First-principles data

formula  symmetry  theory  length of lattice vector a [Å]  length of lattice vector b [Å]  lattice constant c [Å]
Sb2AsNF  C2/m, monoclinic  PBE  11.16  3.701  11.72